Computed values

compound & system & functional & remark & result \\
\hline
shorted FeCAP made of (001)-oriented Pca21 Hf0.5Zr0.5O2 and Mo(110) electrodes & 8 cation planes thick, ordered alloy, bcc Mo strained to fit the film, abrupt single-domain model, polarization counted from cubic fluorite, with 1/2 F added for each outermost cation at its top interface, polarized toward the top interface & PBEsol with a finer k-mesh on r²SCAN+rVV10 geometries & the same calculation in HSE06 missed its lab check & electron Schottky barrier height with polarization pointing away from the interface 1.43 eV; electron barrier Φ_e at the interface with positive bound polarization charge 1.50 eV; hole barrier height for polarization directed away from the interface 2.60 eV; hole Schottky barrier height with polarization pointing toward the interface 2.53 eV \\
gas-phase dissociative electron attachment e⁻ + InMe3 → InMe2 + CH3⁻ & - & CCSD(T)//ωB97X-D3(BJ) & not checked against measurements & E_th (thermochemical, 0 K) 2.66 eV \\